the Rh-Ni-Mg compound RhNi2Mg3 (space group P4/mmm) was studied in TM, where its volume equals 14 Å³ per atom.